Calculated properties

H-transfer step from adsorbed CHCHCHCHCCHC to the Ir(111) surface, CHCHCHCHCCHC* → CCHCHCHCCHC* + H* by RPBE//rev-vdW-DF2 → activation barrier from the adsorbed reactant 0.58 eV
gaseous SiMeCl2⁺, singlet, cation of: dichloro(methyl)silicon by ωB97X-D3(BJ) → Si-C distance 1.814 Å, Si-Cl distance (center to ligand) 1.955 Å, smallest C-Si-Cl angle 121 degrees, largest C-Si-Cl angle 122 degrees, Cl-Si-Cl angle 117 degrees
(2×2)-O_hcp/Ru(0001) at θ_O = 0.25, C atom (bonded to 3 H and N; C-N 1.45 Å; one of 3 alike) of intact adsorbed Al(NMe2)3, areal coverage of 0.99 per square nanometer by PBEsol ΔSCF on r²SCAN+rVV10 geometries (remark: not checked against measurements) → core-level C 1s binding-energy shift (relative to C bonded to 3 H and N in gaseous Al(NMe2)3, after adding the adsorbate-free surface's work function) -0.45 eV
w-AlN, carbon substitutional on nitrogen, charge +2, spin 1/2, about Cs symmetry, nucleus: Al with 4 N at 1.88 to 1.91 Å, 4.96 Å from the atom with the most spin, mean of 2 alike by DD-PBE0 on HSE06 geometries (remark: this charge is never the stable one; the ground state is unsure) → quadrupole coupling eQVzz/h of ²⁷Al -2.29 MHz, net spin on the atom (in its Voronoi cell) 0.004 electrons
amorphous Si3N4 with 4.3 NH2 and 4.3 NH per nm², 1-hexene adsorbed, 1.16 nm² cell, gas at 10 Pa by transition-state theory on optB88-vdW//r²SCAN+rVV10 (remark: not checked against measurements; one patch of a glass that a learned potential made; the slab has a lower form) → log10 of the equilibrium fractional coverage by the intact molecule, ignoring reactions (250 °C) -5.7
aqueous Ge(OH)F2-OGe(OH)3 + H2O2 reaction (Ge–O cleaved, etchant O–O bond preserved, GeO2 cluster model), microsolvated by 3 extra waters, 1 mol/L etchant, associative route by ωB97M-V/SMD//B3LYP-D4 (remark: this method missed its lab check) → Gibbs energy barrier at 25 °C (largest rise from the reactants or any minimum reached first) 28.9 kJ/mol, log10 of the Eyring rate per bond in s⁻¹ (25 °C, 1 mol/L of etchant) 7.7, log10 of the second-order Eyring rate constant per bond in L mol⁻¹ s⁻¹ (25 °C, dilute limit) 8.0
low-density a-InGaZnO4 model with ρ = 4.75 g·cm⁻³, O atom (bonded to 3 In at 2.11 to 2.26 Å), quenched sample no. 1, free of defects by LAK on r²SCAN geometries (remark: such values missed their lab check; a learned potential made the glass) → quadrupole coupling C_Q of ¹⁷O 3.44 MHz
amorphous 2:1:3 indium-gallium-zinc oxide, O atom (bonded to 2 In and 1 Ga; 3.75 Å from the defect) at interstitial H (charge -1; as H on metal; nearest metals In at 1.7 Å, Ga at 2.6 Å, Zn at 2.7 Å, Ga at 2.8 Å and Zn at 3.1 Å) by DFT (r2SCAN) (remark: such values missed their lab check; a learned potential made the glass; usually not the lowest form at this charge; includes a lasting rearrangement of the glass) → quadrupole coupling C_Q of ¹⁷O -5.03 MHz, field-gradient asymmetry η 0.68
monoclinic (P21/c) HfO2 with Be on 9.38% of the cation sites and compensating vacancies on 4.69% of the O sites, stress-free, one quasi-random Hf29Be3O61 cell by hybrid DFT (HSE06) (remark: not checked against measurements) → mean optical permittivity 4.04
gaseous IrCl3(NH2)⁺, singlet, cation of: amidotrichloroiridium by ωB97X-D3(BJ) → Hirshfeld charge on the Ir atom 0.56 e, least positive Hirshfeld charge on one Cl atom 0.02 e, most positive Hirshfeld charge on one Cl atom 0.07 e, Hirshfeld charge on the amido ligand 0.27 e
CHC(CH)N* → CHCCH* + N* on Si-terminated CoSi2(111) with 16.1 Si/nm² preadsorbed, lateral cell area: 1.12 nm² by harmonic transition-state theory on optB88-vdW//rev-vdW-DF2 (remark: the same calculation in rev-vdW-DF2 missed its lab check on clean surfaces' barriers; the surface itself rearranges; the products may have a lower form, or attract) → log10 of the backward rate constant in s⁻¹ (300 °C, per site at unit coverages) 1.2
gaseous Mo(O)EtCl, name: chloro(ethyl)oxomolybdenum by ωB97M-V//ωB97X-D3(BJ) (remark: not checked against measurements; a ground state's spin is unsure) → vertical ionization energy 7.76 eV, adiabatic ionization energy 7.60 eV, vertical electron affinity 0.58 eV, adiabatic electron affinity (the anion is rearranged) 2.44 eV
pristine bixbyite-type In2O3(111), surface In atom (bonded to 5 O, and to O of the adsorbate; 1.3 Å below the adsorbate-free surface's top heavy atom; one of 2 alike) beside reacted MoO2Cl2 (split into ClMoO2 (on In and O) and Cl (on In)), areal coverage of 0.56 per square nanometer by HSE06 ΔSCF on r²SCAN+rVV10 geometries (remark: its lab check passed, but had no case like this; its calibration, in a metal, may not carry over; other products may be lower) → core-level In 3d5/2 binding energy (from the vacuum level of the adsorbate-free surface, calibrated to one measured line) 449.49 eV
W (space group Im-3m), Cr on W's site by DFT (PBEsol) (remark: this method missed its lab check) → change in formation energy at a hydrostatic volume change of -1.5% -119 meV, change in formation energy at a hydrostatic volume change of +1.5% 111 meV, change in formation energy at -2% biaxial strain in the (110) plane -211 meV, change in formation energy at +2% biaxial strain in the (110) plane 151 meV, change in formation energy at -1% strain under uniaxial stress along [100] -37 meV, change in formation energy at +1% strain under uniaxial stress along [100] 32 meV
amorphous SiO2 with 4.1 OH per 100 Å² of surface, reaction C2H3O2* + H* → AcOH at a full inhibitor layer of acetic acid (bound by AcOH + OH* → C2H3O2* + H2O; 3.4 per nm²), slab cell with a surface area of 1.45 nm² by transition-state theory on optB88-vdW//r²SCAN+rVV10 (remark: r2SCAN+rVV10 missed its lab check on layers' densities and losses; one patch of a glass that a learned potential made; the loss may only thin the layer; the slab has a lower form) → log10 of the net rate per site in s⁻¹, ignoring competing reactions (150 °C) -2.3, log10 of the net rate per site in s⁻¹, ignoring competing reactions (250 °C) 0.7, log10 of the net rate per site in s⁻¹, ignoring competing reactions (350 °C) 2.7, log10 of the net rate per site in s⁻¹, ignoring competing reactions (450 °C) 4.1
amorphous In-Zn oxide (In:Zn = 1:1), Zn atom (bonded to 4 O; 2.91 Å from the defect) at an O vacancy holding one H (charge +1; as H on metal; the missing O was bonded to 1 In and 3 Zn; nearest metals Zn at 1.9 Å, In at 1.9 Å, Zn at 2.1 Å, Zn at 2.6 Å and Zn at 3.3 Å) by HSE06 on r²SCAN geometries (remark: such values missed their lab check; a learned potential made the glass) → quadrupole coupling C_Q of ⁶⁷Zn 27.3 MHz